First-principles data

We ran vdW-DF3-opt2 on monoclinic Rb$_4$H$_4$TeS$_3$ (#8) (remark: doubtful: it includes the strain energy of another functional's geometry) and found that its formation enthalpy is -0.67 eV atom⁻¹.
When orthorhombic YAuC$_2$ (#38) is calculated with SCAN (remark: doubtful: it includes the strain energy of another functional's geometry), the formation enthalpy is 0.13 eV atom⁻¹.
When trigonal Ti$_2$CN (#156) is calculated with optB88-vdW (remark: doubtful: it includes the strain energy of another functional's geometry), the formation enthalpy is -1.54 eV atom⁻¹.
We ran r²SCAN on CsAg2RhF6 (R-3) and found that its formation enthalpy is -1.81 eV atom⁻¹.
We ran GGA-PBEsol on orthorhombic HfRhPdCu (#47) and found that its formation enthalpy is -0.69 eV atom⁻¹.
When hexagonal Zr$_3$MoC$_2$N$_2$ (#187) is calculated with PET-OMAD-S (machine-learned potential), the formation enthalpy is -1.22 eV atom⁻¹.
When trigonal MgBeZn$_2$Te$_4$ (#156) is calculated with MS1, the formation enthalpy is -0.53 eV atom⁻¹.
We ran MS1 on perovskite LiNiH$_3$ and found that its formation enthalpy is -0.25 eV atom⁻¹.
We ran optB88-vdW on hexagonal Rh$_2$Cu$_3$Al$_3$ (#189) and found that its formation enthalpy is -0.49 eV atom⁻¹.
When tetragonal SrMg$_2$In$_2$ (#139) is calculated with PET-MAD-S 1.6 (machine-learned potential) (remark: doubtful: it relaxed to a cell whose proportions differ from the given one's by over 8%), the formation enthalpy is -0.26 eV atom⁻¹.
We ran PET-MAD-S 1.6 (machine-learned potential) on orthorhombic ZrHfN$_2$ (#59) and found that its formation enthalpy is -1.95 eV atom⁻¹.
We ran rVV10 on trigonal GeBiSe$_3$ (#162) and found that its formation enthalpy is -0.31 eV atom⁻¹.
We ran DFT-LDA on monoclinic TlScCl$_2$F$_4$ (#12) (remark: doubtful: it includes the strain energy of another functional's geometry) and found that its formation enthalpy is -2.56 eV atom⁻¹.
When orthorhombic W$_2$Cr$_3$Si (#38) is calculated with optB88-vdW (remark: doubtful: it includes the strain energy of another functional's geometry), the formation enthalpy is 0.02 eV atom⁻¹.
When K2Li2SnSe4 (C2/m) is calculated with PET-OMat-S (machine-learned potential), the formation enthalpy is -0.97 eV atom⁻¹.
When MgCd4O5 (I-4) is calculated with r2SCAN+rVV10, the formation enthalpy is -1.52 eV atom⁻¹.
We ran HSE on monoclinic SrPb$_3$O$_4$ (#6) (remark: doubtful: it includes the strain energy of another functional's geometry) and found that its formation enthalpy is -1.43 eV atom⁻¹.
We ran SevenNet-0 (machine-learned potential) on trigonal KRuF$_6$ (potassium hexafluororuthenate(V)) (#149) and found that its formation enthalpy is -2.08 eV atom⁻¹.
When monoclinic Sr$_3$MgCo$_2$O$_6$ (#5) is calculated with r²SCAN (remark: not the ground state), the formation enthalpy is -2.30 eV atom⁻¹.
We ran r²SCAN on trigonal SrAgZn$_2$Si$_2$ (#164) and found that its formation enthalpy is -0.13 eV atom⁻¹.
When trigonal Nb$_2$W$_3$Mo$_4$ (#164) is calculated with HSE, the formation enthalpy is -0.11 eV atom⁻¹.
When monoclinic Ca$_4$TeSIBr (#10) is calculated with PET-OMat-S (machine-learned potential), the formation enthalpy is -1.54 eV atom⁻¹.
When monoclinic Zn$_2$Pb$_2$SeS$_3$ (#6) is calculated with r²SCAN, the formation enthalpy is -0.75 eV atom⁻¹.
When HfN (P63/mmc) is calculated with WC, the formation enthalpy is -2.12 eV atom⁻¹. Experiment gives HfN (NaCl type, Fm-3m) a formation enthalpy of -369.4 kJ/mol.